1. K3LuNb2O8 in P-3m1: r2SCAN meta-GGA density 4.201 g/cm³, mean distance to the nearest neighbour 2.042 Å, lattice constant a 6.045 Å, lattice constant c 7.570 Å, mean distance from the Nb site to its 4 nearest neighbours 1.850 Å